A neutral Ni monovacancy (V_Ni) (6-fold site) in Ni5AuTe8 in I-4m2 (28-atom cell) was studied in DFT-r2SCAN, where its density of states within about 0.4 eV of the Fermi energy equals 0.611 states/eV per atom.

A neutral V-on-Ru antisite (14-fold site) in V2MoRu3 in P4/mmm (24-atom cell) was studied in r2SCAN+SOC, where its density of states within about 0.4 eV of the Fermi energy equals 0.794 states/eV per atom.

A neutral vanadium monovacancy (v_V) in VTiO3 in R32 (40-atom cell) was studied in DFT-HSE06 (remark: not the ground state), where its density of states within about 0.4 eV of the Fermi energy equals 0.058 states/eV per atom, its electron spin polarization in an energy window around EF equals 4.76 %, its total magnetization of the cell equals 17 Bohr magnetons and its largest on-site spin moment equals 2.025 Bohr magnetons.

Cu substituting for Al (Cu_Al) in NiAs-type AlAs (8.33% Cu) was studied in DFT-r2SCAN, where its density of states within about 0.4 eV of the Fermi energy equals 0.308 states/eV per atom.

Within DFT-r2SCAN, rock-salt HgTe in Fm-3m is found to have a density of states within about 0.4 eV of the Fermi energy of 0.530 states/eV per atom.

InRh4Hf3 in C2/m was studied in DFT-r2SCAN, where its density of states within about 0.4 eV of the Fermi energy equals 0.635 states/eV per atom.

Within HISS, Bi2SnAu3 in Fmmm is found to have a density of states within about 0.4 eV of the Fermi energy of 0.347 states/eV per atom.

A neutral Cr monovacancy (V_Cr) in RuCrTa2 in Fm-3m (32-atom cell) was studied in DFT (LDA), where its density of states within about 0.4 eV of the Fermi energy equals 0.437 states/eV per atom.

Within DFT-r2SCAN, Au2Ag3 in C2/m is found to have a density of states within about 0.4 eV of the Fermi energy of 0.244 states/eV per atom.

A neutral Cu monovacancy (V_Cu) (4-fold site) in Cu7SrO12 in Im-3 (40-atom cell) was studied in DFT-HSE06, where its density of states within about 0.4 eV of the Fermi energy equals 0.251 states/eV per atom.

Within optB88-vdW, Ba2Ti2O5 in P4/mmm is found to have a density of states within about 0.4 eV of the Fermi energy of 0.391 states/eV per atom.

In substituting for Ga (In_Ga) (site 2 of 3) in Ga4CuRh3La2 in P-4m2 (1 in 16) was studied in r2SCAN+SOC, where its density of states within about 0.4 eV of the Fermi energy equals 0.653 states/eV per atom.